Relaxed structures from a DFT study of a regular As-As bond near the interface of Al2O3 on As-terminated In0.5Ga0.5As(001)

They can include metastable forms and reference structures, such as a clean host or a free molecule. Learned potentials proposed many of the starting structures, and made any amorphous part.

A reaction's end (Al58As56ClGa24H5In24O81), relaxed in r2SCAN:
249
Lattice="11.849 0 0 0 11.7451 0 -0.5169 -0.4714 31.2563" pbc="T T T"
As 0.893 0.744 0.228
As 4.157 4.752 0.239
As 7.977 2.104 0.263
As 8.103 7.758 0.275
As 10.649 4.883 0.425
H 5.264 5.778 0.425
As 0.678 6.541 0.512
As 3.45 9.377 0.663
As 9.585 9.719 0.652
In 11.799 2.788 1.555
In 5.781 8.752 1.562
Ga 2.631 11.504 1.601
Ga 8.521 0.039 1.746
In 5.724 2.974 1.681
Ga 2.622 5.762 1.912
Ga 8.996 5.977 1.876
In 11.684 8.649 1.883
As 4.088 1.353 2.989
As 10.075 1.43 3.103
As 7.377 4.456 3.106
As 4.173 7.238 3.19
As 7.236 10.223 3.2
As 1.409 4.156 3.286
As 1.374 10.179 3.296
As 10.125 7.336 3.515
In 5.633 -0.023 4.614
Ga 8.676 2.879 4.557
Ga 2.839 2.774 4.656
In 5.705 5.759 4.679
Ga 2.785 8.695 4.659
Ga 8.635 8.807 4.747
In 11.571 11.668 4.654
In 11.708 5.687 4.756
As 7.291 1.427 6.049
As 1.4 1.356 6.094
As 4.146 4.261 6.142
As 9.996 4.289 6.129
As 1.425 7.249 6.139
As 7.262 7.291 6.13
As 4.085 10.232 6.107
As 10.009 10.243 6.181
In 11.65 2.836 7.55
Ga 2.727 -0.079 7.595
Ga 8.631 -0.022 7.559
In 5.742 2.839 7.62
Ga 2.772 5.775 7.557
Ga 8.647 5.818 7.56
In 11.633 8.719 7.584
In 5.676 8.777 7.577
As 10.021 1.404 9.008
As 1.371 4.35 8.999
As 4.096 7.27 9.008
As 9.994 7.276 9.043
As 7.266 10.259 9.02
As 4.098 1.395 9.064
As 7.296 4.375 9.055
As 1.366 10.207 9.055
In 5.702 -0.052 10.546
In 11.594 -0.064 10.492
Ga 2.743 2.928 10.471
Ga 8.694 2.894 10.453
In 11.586 5.767 10.476
In 5.684 5.86 10.509
Ga 2.73 8.707 10.477
Ga 8.599 8.776 10.476
As 1.325 1.497 11.884
As 7.314 1.498 11.933
As 1.319 7.255 11.911
As 4.134 10.132 11.935
As 9.944 10.254 11.93
As 10.025 4.293 11.98
As 4.069 4.416 11.977
As 7.255 7.319 11.993
Ga 2.733 -0.033 13.168
In 11.479 8.666 13.309
Ga 8.634 0.036 13.412
In 5.788 3.036 13.4
Ga 8.616 5.774 13.367
Ga 2.661 5.862 13.441
In -0.213 2.88 13.515
In 5.692 8.755 13.581
As 1.186 10.356 14.498
As 4.143 1.412 14.565
As 9.957 7.169 14.83
As 7.42 10.279 14.901
As 10.018 1.454 15.022
As 1.35 4.373 15.013
As 7.279 4.501 15.014
As 3.976 7.271 14.972
Ga 2.493 8.968 15.975
In 5.744 0.079 16.167
Ga 2.885 2.777 16.155
In 11.521 11.471 16.337
Ga 8.665 3.016 16.445
Ga 8.735 8.641 16.409
In 11.494 5.802 16.458
In 5.625 5.912 16.631
As 3.492 10.899 17.183
As 0.679 8.034 17.41
As 1.809 0.878 17.505
As 6.629 8.123 17.517
As 4.577 3.66 17.629
H 8.441 0.391 17.699
As 7.341 1.434 17.79
As 10.622 9.527 17.881
As 10.037 4.484 18.244
H 3.593 10.699 18.644
H 1.208 7.863 18.815
Al 3.09 3.924 19.418
Cl 4 8.988 19.741
O 9.592 -0.263 19.762
O 1.466 4.6 19.783
O 6.896 5.812 19.817
O 0.028 1.905 19.898
Al -0.115 3.704 19.875
Al 6.947 7.791 19.916
Al 1.606 0.998 19.994
Al 8.653 5.668 19.968
O 6.973 9.563 20.224
O 4.55 0.242 20.317
Al 7.463 1.681 20.26
O 2.821 2.361 20.395
O 8.826 7.426 20.403
Al 10.423 1.02 20.502
O 9.141 2.298 20.533
O 3.882 5.071 20.61
Al 8.337 10.628 20.555
Al 5.602 10.674 20.715
Al 4.479 1.833 20.835
O 6.059 2.696 20.755
Al 5.54 5.676 20.939
O 7.131 0.111 21.005
Al 2.174 5.73 21.111
O 1.179 -0.202 21.172
O 5.675 7.393 21.314
O 11.187 3.773 21.606
O 8.784 4.918 21.608
O 0.39 6.318 21.631
O 2.675 7.337 21.585
Al 9.882 8.182 21.668
O -0.264 8.834 21.841
O 9.175 9.817 21.893
Al 9.354 3.277 22.032
Al 4.213 8.29 21.959
O 4.862 10.011 22.206
O 10.558 0.725 22.278
Al 0.702 10.354 22.327
Al 1.118 7.785 22.421
O 4.349 2.585 22.529
Al 6.168 3.238 22.504
O 6.287 5.019 22.451
O 1.969 4.662 22.56
O 7.811 2.497 22.665
Al 0.171 4.935 22.66
Al 7.94 5.852 22.923
Al 2.74 3.187 22.998
O 9.301 7.12 23.007
O 1.969 9.368 23.034
Al 9.771 10.765 23.247
Al 11.425 1.802 23.388
O 1.287 2.308 23.426
O 10.123 2.973 23.699
O 4.136 7.716 23.747
Al 4.869 10.944 23.696
O 5.941 0.732 23.804
O -0.387 10.704 23.805
Al 7.54 1.422 24.041
O 8.544 -0.027 24.055
O 1.233 7.289 24.134
O 3.592 0.481 24.215
O 6.105 3.129 24.349
O 7.114 6.993 24.276
O 8.336 4.808 24.392
O -0.383 5.128 24.357
Al 4.687 1.891 24.535
O 6.21 10.005 24.495
Al 8.828 7.66 24.645
Al 2.635 8.543 24.567
O 9.107 9.386 24.564
O 3.267 3.262 24.735
Al 5.413 7.176 24.809
Al 9.968 4.268 24.931
O 3.815 9.932 24.933
O -0.094 1.355 25.099
Al 6.689 4.625 25.108
Al 7.8 10.419 25.062
Al 1.495 2.295 25.334
O 5.122 5.468 25.309
Al -0.131 -0.365 25.419
Al 0.819 6.083 25.352
Al 3.058 -0.351 25.745
O 7.955 1.638 25.824
Al 3.638 4.603 25.888
O 2.465 5.842 25.981
O 9.597 6.915 25.983
O 1.374 10.698 25.957
Al 5.38 9.817 26.083
O 4.987 1.931 26.34
O 0.976 3.603 26.328
O 2.262 8.389 26.338
O 2.483 1.24 26.372
O 5.382 8.056 26.365
O 10.312 -0.059 26.512
O 9.89 3.427 26.476
Al 9.602 1.62 26.606
O 7.184 10.234 26.694
Al 6.616 2.309 26.783
O 6.849 4.076 26.76
O 0.31 6.673 26.953
O 4.467 11.084 26.952
Al 10.594 7.51 27.28
O 11.173 9.201 27.298
Al 1.164 9.501 27.357
O 3.541 3.82 27.512
Al 2.169 6.942 27.504
Al 3.54 2 27.606
Al 10.657 10.77 28.037
Al 1.13 3.617 28.055
Al 5.241 7.58 28.089
Al 9.726 3.668 28.32
O 3.867 6.486 28.266
O 9.44 1.884 28.383
O 6.957 1.991 28.447
Al 6.79 4.814 28.363
O 8.46 8.424 28.415
Al 7.739 9.981 28.354
O 0.501 11.084 28.4
O 6.627 6.548 28.465
O 1.896 2.1 28.689
O -0.473 4.066 28.744
O 1.708 5.263 28.746
O 1.806 8.408 28.685
Al 4.796 11.196 28.715
O 8.494 4.866 28.786
O 4.737 9.116 28.832
O 9.1 11.078 28.801
O 10.358 6.716 28.87
O 4.502 1.31 28.967
Al 3.65 4.864 29.022
Al 8.468 6.817 29.136
O 6.588 11.139 29.097
Al 8.061 0.787 29.243
O 5.467 4.067 29.247
O 3.009 11.015 29.225
Al 1.573 0.421 29.383
Al -0.064 5.707 29.376
Al 3.083 9.248 29.61
Al 5.734 2.331 29.724
H 9.506 9.432 30.483

A reaction's end (Al58As56ClGa24H5In24O81), relaxed in r2SCAN:
249
Lattice="11.849 0 0 0 11.7451 0 -0.5169 -0.4714 31.2563" pbc="T T T"
As 0.917 0.735 0.223
As 7.948 2.074 0.243
As 4.134 4.706 0.213
As 8.108 7.732 0.261
As 10.641 4.836 0.402
H 5.24 5.732 0.409
As 0.664 6.5 0.491
As 9.591 9.693 0.639
As 3.463 9.359 0.652
In 11.795 2.757 1.558
In 5.79 8.718 1.552
Ga 2.642 11.477 1.602
Ga 8.516 0.005 1.734
In 5.717 2.943 1.675
Ga 2.614 5.714 1.897
Ga 8.998 5.938 1.859
In 11.687 8.61 1.875
As 4.1 1.31 3.004
As 10.074 1.388 3.101
As 7.379 4.417 3.105
As 4.175 7.191 3.174
As 7.245 10.178 3.201
As 1.408 4.116 3.292
As 1.383 10.137 3.294
As 10.129 7.29 3.508
Ga 8.68 2.833 4.562
In 5.647 11.669 4.627
Ga 2.841 2.726 4.663
In 5.706 5.719 4.678
Ga 2.796 8.642 4.657
In 11.576 11.624 4.654
In 11.71 5.647 4.764
Ga 8.641 8.757 4.752
As 1.412 1.297 6.11
As 7.312 1.368 6.064
As 4.16 4.207 6.149
As 10.009 4.233 6.142
As 7.273 7.234 6.144
As 4.112 10.157 6.122
As 1.443 7.192 6.151
As 10.026 10.188 6.186
Ga 8.658 -0.08 7.579
In 5.755 2.777 7.628
In 11.663 2.781 7.572
Ga 2.783 5.705 7.574
Ga 8.658 5.757 7.575
In 5.699 8.707 7.619
In 11.651 8.665 7.592
Ga 2.747 11.587 7.6
As 10.048 1.339 9.044
As 1.396 4.275 9.036
As 4.111 7.183 9.041
As 4.128 1.305 9.07
As 7.316 4.301 9.074
As 10.024 7.21 9.055
As 1.388 10.135 9.076
As 7.313 10.19 9.053
In 11.644 -0.117 10.526
Ga 2.762 2.807 10.486
Ga 8.712 2.829 10.486
In 5.683 5.747 10.543
In 11.609 5.71 10.504
Ga 2.736 8.617 10.505
Ga 8.664 8.714 10.511
In 5.743 -0.122 10.57
As 4.151 10.058 11.934
As 1.371 1.411 11.966
As 7.351 1.421 11.982
As 4.104 4.239 12.009
As 10.072 4.211 12.01
As 1.339 7.167 11.977
As 7.287 7.23 11.975
As 10.043 10.175 11.986
Ga 2.785 -0.145 13.245
Ga 8.753 -0.002 13.429
Ga 2.643 5.644 13.433
Ga 8.647 5.703 13.354
In 11.601 8.654 13.444
In 5.776 2.857 13.515
In 5.701 8.643 13.526
In -0.174 2.819 13.594
As 1.342 10.304 14.71
As 4.1 1.28 14.752
As 9.928 7.139 14.825
As 7.361 10.297 14.803
As 3.99 7.074 14.864
As 7.341 4.396 15.018
As 10.109 1.36 15.112
As 1.377 4.267 15.16
Ga 2.63 8.765 16.078
Ga 8.71 8.799 16.21
In 5.769 0.03 16.298
Ga 2.751 2.484 16.444
Ga 8.728 2.949 16.483
In 5.505 5.632 16.524
In 11.47 5.803 16.475
In -0.108 -0.19 16.591
As 4.704 9.588 17.348
As 0.556 8.079 17.442
As 6.59 7.923 17.465
H 8.504 0.341 17.764
As 2.112 0.528 17.802
As 4.613 3.365 17.765
As 10.476 9.547 17.805
As 7.406 1.381 17.857
As 10.028 4.504 18.276
Cl 3.223 6.759 18.405
H 4.347 9.708 18.817
H 0.882 7.925 18.902
Al 3.161 4.663 19.026
O 9.637 -0.24 19.751
O 1.515 4.63 19.76
O 6.889 5.945 19.822
O 0.003 1.94 19.948
Al -0.056 3.727 19.875
Al 6.915 7.89 19.911
Al 8.645 5.735 19.981
Al 1.551 1.008 20.137
O 6.91 9.686 20.15
O 4.675 0.41 20.247
Al 7.469 1.783 20.346
O 8.772 7.522 20.399
Al 10.424 1.051 20.52
O 9.163 2.349 20.515
Al 8.368 10.672 20.513
Al 4.427 2.04 20.681
O 6.075 2.848 20.691
O 3.908 5.104 20.654
Al 5.72 10.927 20.792
O 2.643 2.225 20.922
Al 5.516 5.78 20.919
O 7.225 0.18 21.087
Al 2.199 5.766 21.136
O 5.486 7.559 21.114
O 1.022 -0.235 21.228
O 2.678 7.465 21.51
O 11.173 3.847 21.583
O 8.761 4.981 21.606
O 0.441 6.336 21.632
Al 9.843 8.238 21.689
O -0.306 8.827 21.895
O 9.138 9.866 21.885
Al 9.359 3.34 22.002
Al 4.163 8.322 22.065
O 4.738 10.067 22.052
O 10.464 0.751 22.307
O 6.274 5.153 22.433
Al 1.101 7.798 22.437
Al 0.628 10.344 22.399
O 4.436 2.667 22.515
Al 6.145 3.348 22.455
O 1.99 4.646 22.535
O 7.774 2.543 22.58
Al 2.653 3.015 22.618
Al 0.21 4.938 22.654
Al 7.936 5.901 22.945
O 9.282 7.165 23.007
O 1.926 9.369 23.073
Al 9.721 10.868 23.225
Al 11.359 1.819 23.411
O 1.195 2.342 23.382
Al 4.784 10.982 23.634
O 10.071 3.013 23.675
O 5.882 0.738 23.76
O 4.133 7.725 23.763
O 11.401 10.75 23.834
O 8.456 0.031 24.016
Al 7.459 1.5 24.002
O 3.52 0.508 24.134
O 1.26 7.246 24.137
O 6.153 3.133 24.314
O -0.398 5.145 24.33
O 7.102 7.067 24.259
Al 4.62 1.953 24.421
O 8.317 4.854 24.396
O 6.133 10.007 24.402
O 9.051 9.447 24.54
O 3.213 3.252 24.648
Al 8.811 7.726 24.645
Al 2.588 8.541 24.598
Al 5.413 7.17 24.825
Al 9.955 4.302 24.913
O 3.761 9.961 24.88
Al 7.715 10.463 24.987
O -0.134 1.428 25.126
Al 6.692 4.609 25.119
Al 1.523 2.398 25.232
O 5.131 5.457 25.274
Al -0.153 -0.297 25.433
Al 0.853 5.994 25.36
Al 3.006 -0.304 25.69
O 7.922 1.666 25.8
Al 3.614 4.579 25.804
O 1.341 10.726 25.947
O 2.525 5.894 25.973
O 9.586 6.952 25.962
Al 5.32 9.84 26.022
O 0.992 3.729 26.241
O 2.434 1.288 26.308
O 4.949 1.954 26.262
O 5.339 8.081 26.351
O 2.245 8.429 26.355
O 10.274 -0.037 26.498
O 9.869 3.456 26.453
Al 9.571 1.647 26.575
O 7.109 10.261 26.623
Al 6.571 2.304 26.759
O 6.828 4.071 26.764
O 0.32 6.66 26.931
O 4.408 11.106 26.9
Al 10.616 7.51 27.241
O 11.155 9.21 27.288
Al 1.141 9.539 27.363
Al 3.512 2.019 27.536
O 3.521 3.836 27.464
Al 2.169 6.966 27.499
Al 1.117 3.653 27.989
Al 10.613 10.778 28.012
Al 5.222 7.605 28.082
Al 9.702 3.687 28.297
O 3.85 6.517 28.288
Al 7.68 10.01 28.289
O 9.401 1.907 28.356
O 6.911 2.001 28.428
Al 6.767 4.818 28.358
O 6.6 6.553 28.439
O 8.381 8.452 28.395
O 0.455 11.11 28.383
O 1.848 2.122 28.625
O 11.361 4.092 28.687
O 1.7 5.275 28.721
O 1.772 8.425 28.687
Al 4.748 11.208 28.664
O 8.475 4.888 28.769
O 10.341 6.742 28.837
O 4.706 9.148 28.805
O 9.05 11.089 28.762
O 4.454 1.325 28.911
Al 3.631 4.871 28.986
O 6.54 11.165 29.039
Al 8.442 6.84 29.097
Al 8.022 0.8 29.209
O 5.434 4.075 29.231
O 2.967 11.025 29.193
Al 1.543 0.449 29.348
Al -0.076 5.724 29.34
Al 3.058 9.263 29.6
Al 5.682 2.332 29.7
H 9.499 9.416 30.467

A reaction's end (Al58As56ClGa24H5In24O81), relaxed in r2SCAN:
249
Lattice="11.849 0 0 0 11.7451 0 -0.5169 -0.4714 31.2563" pbc="T T T"
As 0.921 0.734 0.222
As 4.141 4.7 0.218
As 7.954 2.074 0.253
As 8.106 7.724 0.261
As 10.636 4.818 0.397
H 5.246 5.724 0.428
As 0.658 6.485 0.487
As 9.585 9.685 0.647
As 3.463 9.353 0.655
In 11.79 2.746 1.564
In 5.785 8.707 1.562
Ga 2.636 11.468 1.607
Ga 8.511 -0.004 1.742
In 5.712 2.93 1.681
Ga 2.608 5.703 1.897
Ga 8.993 5.924 1.856
In 11.68 8.592 1.875
As 4.092 1.299 3.01
As 10.069 1.377 3.109
As 7.373 4.405 3.109
As 4.164 7.181 3.181
As 7.238 10.168 3.21
As 1.402 4.106 3.296
As 1.371 10.124 3.294
As 10.121 7.274 3.509
Ga 8.67 2.821 4.568
In 5.633 11.654 4.634
Ga 2.831 2.714 4.669
In 5.695 5.702 4.681
Ga 2.78 8.632 4.662
In 11.564 11.604 4.66
In 11.699 5.632 4.77
Ga 8.632 8.739 4.756
As 1.398 1.282 6.113
As 7.297 1.355 6.07
As 9.997 4.22 6.149
As 7.261 7.217 6.148
As 4.089 10.149 6.129
As 4.148 4.194 6.156
As 1.427 7.181 6.158
As 10.012 10.169 6.194
Ga 8.636 -0.101 7.582
In 5.741 2.762 7.638
In 11.648 2.761 7.575
Ga 2.77 5.695 7.579
Ga 8.644 5.741 7.585
In 11.632 8.646 7.605
In 5.672 8.686 7.613
Ga 2.727 11.58 7.615
As 10.029 1.317 9.042
As 1.38 4.262 9.033
As 7.277 10.17 9.047
As 4.108 1.303 9.087
As 7.301 4.287 9.087
As 4.098 7.166 9.051
As 10.001 7.194 9.071
As 1.369 10.118 9.089
In 11.607 -0.146 10.533
Ga 2.748 2.819 10.502
Ga 8.698 2.804 10.489
In 11.596 5.687 10.509
Ga 2.724 8.602 10.517
Ga 8.609 8.688 10.512
In 5.713 -0.147 10.575
In 5.672 5.735 10.56
As 1.345 1.4 11.946
As 7.323 1.4 11.978
As 10.053 4.19 12.011
As 4.081 4.259 12.045
As 1.329 7.144 11.98
As 7.251 7.22 12.013
As 4.133 10.037 11.958
As 9.966 10.163 11.975
Ga 2.747 -0.148 13.229
Ga 8.62 5.668 13.366
In 11.503 8.591 13.375
Ga 8.668 -0.04 13.455
In 5.762 2.848 13.504
Ga 2.672 5.708 13.5
In -0.181 2.8 13.581
In 5.666 8.635 13.597
As 1.226 10.268 14.595
As 4.154 1.197 14.73
As 9.934 7.072 14.831
As 7.391 10.196 14.885
As 7.316 4.357 15.021
As 3.987 7.118 15.006
As 10.068 1.365 15.09
As 1.39 4.226 15.153
Ga 2.479 8.805 16.052
Ga 2.889 2.525 16.335
Ga 8.678 8.59 16.337
In 5.773 -0.125 16.356
In -0.265 11.409 16.447
Ga 8.703 2.926 16.498
In 11.469 5.73 16.478
In 5.677 5.72 16.645
As 0.516 8.016 17.438
As 6.576 8.035 17.462
As 3.587 10.541 17.482
H 8.501 0.326 17.775
As 1.923 0.608 17.77
As 4.623 3.373 17.808
As 10.465 9.483 17.833
As 7.386 1.348 17.865
As 10.038 4.462 18.288
Cl 3.297 6.857 18.445
H 0.917 7.89 18.88
H 3.665 10.033 18.905
Al 3.194 4.747 19.01
O 1.546 4.654 19.747
O 9.661 -0.235 19.751
O 6.908 5.931 19.844
O 0.06 1.92 19.923
Al -0.014 3.727 19.873
Al 6.941 7.897 19.854
Al 8.662 5.746 19.977
O 4.695 0.425 20.248
Al 1.594 0.99 20.205
O 6.928 9.699 20.16
Al 7.502 1.786 20.342
O 8.811 7.52 20.404
Al 10.451 1.055 20.512
O 9.197 2.35 20.515
Al 8.39 10.675 20.515
Al 4.465 2.075 20.639
O 6.118 2.862 20.686
O 3.935 5.124 20.655
Al 5.746 10.941 20.802
O 2.673 2.226 20.918
Al 5.544 5.801 20.938
O 7.253 0.192 21.097
Al 2.227 5.777 21.145
O 5.516 7.574 21.12
O 1.081 -0.269 21.251
O 2.701 7.473 21.532
O 11.218 3.828 21.58
O 8.801 4.984 21.607
O 0.467 6.334 21.64
Al 9.866 8.237 21.691
O -0.282 8.821 21.917
O 9.169 9.871 21.885
Al 9.388 3.343 22.001
Al 4.198 8.327 22.07
O 4.752 10.082 22.055
O 10.516 0.751 22.296
O 6.303 5.16 22.449
Al 0.647 10.329 22.429
O 4.47 2.68 22.501
Al 6.177 3.355 22.451
O 2.02 4.647 22.532
Al 1.124 7.789 22.462
O 7.805 2.549 22.582
Al 2.694 3.022 22.619
Al 0.24 4.933 22.657
Al 7.97 5.906 22.943
O 9.31 7.17 23.016
O 1.94 9.361 23.107
Al 9.744 10.864 23.232
Al 11.394 1.823 23.408
O 1.231 2.346 23.374
Al 4.805 10.988 23.639
O 10.1 3.008 23.673
O 5.908 0.742 23.764
O 4.164 7.732 23.772
O 11.42 10.756 23.85
O 8.484 0.041 24.016
Al 7.484 1.508 24.004
O 3.545 0.518 24.137
O 1.292 7.222 24.155
O 6.182 3.135 24.315
O -0.373 5.136 24.332
O 7.132 7.069 24.272
Al 4.65 1.959 24.423
O 8.348 4.855 24.396
O 6.155 10.012 24.404
O 9.071 9.456 24.543
O 3.246 3.262 24.646
Al 2.618 8.532 24.612
Al 8.835 7.732 24.65
Al 5.444 7.177 24.834
Al 9.981 4.295 24.912
O 3.784 9.968 24.887
Al 7.735 10.474 24.987
O -0.091 1.438 25.122
Al 6.721 4.616 25.115
Al 1.556 2.411 25.227
O 5.161 5.463 25.279
Al -0.125 -0.281 25.443
Al 0.887 5.96 25.38
Al 3.03 -0.295 25.695
O 7.942 1.668 25.806
Al 3.649 4.586 25.81
O 2.565 5.904 25.989
O 9.611 6.963 25.969
Al 5.341 9.849 26.025
O 1.367 10.739 25.959
O 1.027 3.758 26.23
O 2.459 1.302 26.308
O 4.971 1.963 26.265
O 5.362 8.091 26.359
O 2.268 8.438 26.365
O 10.303 -0.019 26.507
O 9.895 3.455 26.456
Al 9.582 1.652 26.591
O 7.131 10.275 26.625
Al 6.593 2.312 26.763
O 6.854 4.077 26.763
O 0.349 6.653 26.945
O 4.429 11.115 26.906
Al 10.647 7.516 27.241
O 11.179 9.217 27.291
Al 1.164 9.549 27.371
Al 3.536 2.026 27.54
O 3.544 3.842 27.47
Al 2.198 6.976 27.506
Al 1.146 3.665 27.986
Al 10.635 10.786 28.018
Al 5.247 7.616 28.091
Al 9.726 3.696 28.304
O 3.875 6.528 28.303
Al 7.699 10.022 28.291
O 9.418 1.918 28.369
O 6.93 2.011 28.433
Al 6.79 4.825 28.358
O 6.623 6.56 28.436
O 8.392 8.464 28.405
O 0.476 11.116 28.39
O 1.865 2.13 28.623
O -0.462 4.104 28.679
O 1.729 5.28 28.727
O 1.792 8.432 28.694
Al 4.768 11.216 28.671
O 8.498 4.898 28.766
O 10.361 6.755 28.838
O 4.727 9.158 28.815
O 9.07 11.1 28.764
O 4.474 1.334 28.916
Al 3.656 4.879 28.994
O 6.56 11.176 29.044
Al 8.461 6.849 29.095
Al 8.038 0.808 29.218
O 5.457 4.086 29.236
O 2.987 11.035 29.202
Al -0.049 5.738 29.327
Al 1.562 0.459 29.354
Al 3.077 9.272 29.608
Al 5.701 2.342 29.706
H 9.491 9.416 30.475

A reaction's end (Al58As56ClGa24H5In24O81), relaxed in r2SCAN:
249
Lattice="11.849 0 0 0 11.7451 0 -0.5169 -0.4714 31.2563" pbc="T T T"
As 0.916 0.746 0.225
As 4.143 4.72 0.223
As 7.959 2.088 0.256
As 8.112 7.749 0.259
As 10.641 4.844 0.401
H 5.251 5.741 0.429
As 0.664 6.509 0.499
As 9.594 9.709 0.643
As 3.453 9.361 0.653
In 11.792 2.766 1.561
In 5.784 8.729 1.554
Ga 2.635 11.48 1.606
Ga 8.519 0.014 1.746
In 5.717 2.943 1.688
Ga 2.613 5.725 1.906
Ga 8.996 5.948 1.856
In 11.684 8.618 1.882
As 4.093 1.312 3.005
As 10.075 1.398 3.107
As 7.379 4.426 3.107
As 4.173 7.201 3.18
As 7.24 10.186 3.202
As 1.405 4.123 3.292
As 1.38 10.143 3.302
As 10.124 7.296 3.509
Ga 8.676 2.841 4.567
In 5.638 11.672 4.631
Ga 2.833 2.729 4.663
In 5.702 5.724 4.681
Ga 2.792 8.648 4.666
In 11.571 11.629 4.66
In 11.704 5.65 4.766
Ga 8.634 8.761 4.751
As 1.405 1.302 6.113
As 7.302 1.374 6.062
As 4.15 4.21 6.142
As 10.004 4.24 6.146
As 7.267 7.241 6.145
As 4.106 10.162 6.131
As 1.434 7.195 6.152
As 10.015 10.192 6.183
Ga 8.645 -0.078 7.576
In 5.739 2.78 7.624
In 11.655 2.783 7.577
Ga 2.775 5.705 7.572
Ga 8.651 5.766 7.578
In 5.693 8.709 7.628
In 11.637 8.666 7.59
Ga 2.736 11.592 7.607
As 10.033 1.338 9.037
As 1.388 4.278 9.037
As 4.102 7.179 9.038
As 4.112 1.318 9.072
As 7.297 4.309 9.063
As 10.012 7.219 9.06
As 1.373 10.133 9.071
As 7.308 10.195 9.059
In 11.62 -0.127 10.519
Ga 2.746 2.814 10.501
Ga 8.688 2.832 10.465
In 5.674 5.749 10.549
In 11.606 5.719 10.501
Ga 2.722 8.609 10.496
Ga 8.657 8.722 10.528
In 5.724 -0.117 10.563
As 4.127 10.059 11.909
As 1.34 1.402 11.956
As 7.334 1.429 11.968
As 10.04 4.223 11.976
As 4.09 4.256 12.025
As 1.333 7.168 11.98
As 7.263 7.246 11.981
As 10.044 10.172 12.011
Ga 2.736 -0.174 13.228
Ga 8.645 5.724 13.337
Ga 8.72 0.001 13.423
In 11.62 2.82 13.548
In 5.756 2.853 13.506
Ga 2.641 5.669 13.465
In 11.614 8.647 13.476
In 5.669 8.672 13.529
As 4.118 1.208 14.694
As 9.924 7.129 14.836
As 1.379 10.258 14.756
As 7.338 10.306 14.798
As 3.936 7.169 14.902
As 7.344 4.394 14.986
As 10.065 1.377 15.092
As 1.325 4.245 15.105
Ga 8.695 8.813 16.191
In 5.598 -0.186 16.331
Ga 2.667 2.374 16.269
Ga 2.776 8.915 16.297
In 5.676 5.894 16.38
In -0.171 -0.215 16.522
Ga 8.703 2.953 16.492
In 11.503 5.828 16.496
H 3.307 4.804 17.247
As 4.35 3.72 17.506
As 0.573 8.107 17.477
As 6.591 8.053 17.522
As 2.056 0.501 17.725
H 8.315 0.362 17.75
As 7.249 1.435 17.781
As 10.452 9.55 17.78
As 4.643 9.661 17.845
As 10.018 4.494 18.255
Cl 3.059 6.767 18.818
H 0.734 7.92 18.958
Al 3.08 3.906 19.52
O 9.604 -0.218 19.737
O 1.445 4.53 19.8
O 6.91 5.885 19.819
Al -0.128 3.703 19.878
Al 6.947 7.819 19.924
Al 1.598 1.016 20.044
O 0.018 1.923 19.954
Al 8.67 5.703 19.98
Al 7.465 1.734 20.239
O 6.971 9.591 20.202
O 4.548 0.277 20.357
O 8.813 7.478 20.402
Al 10.413 1.055 20.504
O 9.141 2.341 20.525
O 2.828 2.374 20.503
Al 8.369 10.649 20.514
O 6.045 2.735 20.738
O 3.946 4.924 20.745
Al 5.676 10.78 20.682
Al 4.482 1.85 20.916
Al 5.514 5.717 20.896
Al 2.205 5.933 20.877
O 7.161 0.142 20.975
O 5.516 7.485 21.135
O 1.193 -0.136 21.28
O 0.408 6.439 21.527
O 11.179 3.848 21.606
O 8.784 4.965 21.612
O 2.708 7.51 21.58
Al 9.903 8.237 21.663
O -0.259 8.903 21.863
O 9.178 9.867 21.877
Al 9.36 3.324 22.025
Al 4.222 8.284 22.085
O 4.794 10.005 22.072
O 10.547 0.76 22.278
O 6.301 5.123 22.427
Al 1.129 7.847 22.427
Al 0.694 10.406 22.39
Al 6.179 3.334 22.476
O 2.013 4.854 22.469
O 4.382 2.643 22.57
O 7.8 2.552 22.63
Al 0.23 5.045 22.575
Al 2.761 3.363 22.888
Al 7.966 5.903 22.934
O 9.329 7.168 22.995
O 1.949 9.417 23.104
Al 9.771 10.859 23.218
Al -0.382 1.887 23.32
O 1.3 2.49 23.339
Al 4.821 10.97 23.619
O 5.915 0.755 23.745
O 10.11 2.987 23.685
O 4.165 7.729 23.798
O 11.438 10.744 23.828
O 8.503 0.031 24.007
Al 7.502 1.485 24.013
O 1.254 7.289 24.126
O 3.565 0.515 24.153
O 7.14 7.074 24.247
O 6.138 3.158 24.324
O -0.368 5.166 24.289
O 8.351 4.855 24.395
O 6.173 10.022 24.408
Al 4.661 1.942 24.459
O 9.093 9.451 24.538
Al 8.854 7.728 24.628
Al 2.616 8.565 24.595
O 3.267 3.357 24.68
Al 5.462 7.204 24.844
Al 10.001 4.296 24.893
O 3.804 9.975 24.895
O 0.008 1.413 25.003
Al 7.758 10.463 24.982
Al 6.725 4.623 25.124
Al 1.541 2.41 25.24
O 5.179 5.498 25.319
Al 0.853 6.045 25.337
Al -0.1 -0.272 25.399
Al 3.046 -0.29 25.702
O 7.924 1.665 25.811
Al 3.668 4.653 25.871
O 2.52 5.915 25.972
O 9.607 6.971 25.965
Al 5.358 9.869 26.028
O 1.38 10.757 25.962
O 2.485 1.324 26.301
O 4.968 1.976 26.282
O 0.995 3.72 26.255
O 9.896 3.461 26.449
O 5.389 8.114 26.369
O 2.264 8.449 26.352
O 10.351 0.05 26.488
Al 9.554 1.674 26.603
O 7.152 10.296 26.621
Al 6.587 2.321 26.779
O 6.859 4.082 26.771
O 0.33 6.691 26.922
O 4.444 11.128 26.915
Al 10.628 7.545 27.244
O 11.171 9.249 27.273
Al 1.162 9.562 27.36
O 3.544 3.862 27.49
Al 2.174 6.99 27.496
Al 3.527 2.042 27.562
Al 1.13 3.671 27.998
Al 10.65 10.825 27.996
Al 5.241 7.63 28.093
Al 9.722 3.716 28.302
O 3.867 6.534 28.276
Al 7.715 10.031 28.284
O 9.403 1.941 28.375
O 6.923 2.015 28.444
Al 6.788 4.843 28.364
O 6.618 6.576 28.447
O 8.41 8.472 28.39
O 0.487 11.128 28.392
O 1.87 2.139 28.632
O -0.471 4.116 28.695
O 1.713 5.301 28.724
O 1.786 8.446 28.685
O 9.079 11.124 28.735
Al 4.773 11.223 28.682
O 8.497 4.918 28.765
O 10.364 6.771 28.841
O 4.72 9.166 28.823
O 4.475 1.345 28.93
Al 3.646 4.902 29.011
O 6.569 11.174 29.047
Al 8.464 6.864 29.101
Al 8.033 0.814 29.226
O 5.458 4.101 29.243
O 2.99 11.047 29.207
Al -0.061 5.749 29.349
Al 1.565 0.466 29.364
Al 3.068 9.283 29.607
Al 5.699 2.358 29.72
H 9.503 9.441 30.472
